Calculated properties

caesium hexafluorobromate (CsBrF6) (space group R-3m), fixed CsClF6 cell by HSE06 -> nearest-neighbor distance averaged over all atoms 2.038 Å, average Br-site bond length (6 nearest neighbors) 1.862 Å
TiRh4Zn2Ge (space group P4/mmm), +2% biaxial strain in the (001) plane, other dimensions held by r2SCAN -> nearest-neighbor distance averaged over all atoms 2.627 Å, smallest first-neighbour distance of titanium 2.664 Å, first-shell Ti bond distance (max.) 2.664 Å
Nb8AlCr3Mo4 (space group Pm-3m), fixed Nb8Ta3AlMo4 cell by r2SCAN -> nearest-neighbor distance averaged over all atoms 2.791 Å, average Cr-site bond length (8 nearest neighbors) 2.801 Å
HfZrTaS6 (space group P3m1), fixed HfZrTaSe6 cell by r2SCAN+D3(BJ) -> nearest-neighbor distance averaged over all atoms 2.551 Å, average S-site bond length (3 nearest neighbors) 2.551 Å
Cd5Hg3S8 (space group P3m1), +1.6% biaxial strain parallel to (11-20), zero out-of-plane strain by r2SCAN -> nearest-neighbor distance averaged over all atoms 2.580 Å, smallest first-neighbour distance of mercury 2.591 Å, first-shell Hg bond distance (max.) 2.606 Å
In4GaP4Bi (space group R3m), fixed In4GaAs4Bi cell by r2SCAN -> nearest-neighbor distance averaged over all atoms 2.595 Å, average P-site bond length (4 nearest neighbors) 2.632 Å
thortveitite-type scandium pyrogermanate, pressurized to 12 GPa by HSE06 (remark: doubtful: two programs disagree under PBEsol) -> nearest-neighbor distance averaged over all atoms 1.776 Å
Pt2Al (space group Pnma), +1.5% biaxial strain parallel to (100), zero out-of-plane strain by r2SCAN -> nearest-neighbor distance averaged over all atoms 2.564 Å, smallest first-neighbour distance of aluminum 2.563 Å, first-shell Al bond distance (max.) 2.950 Å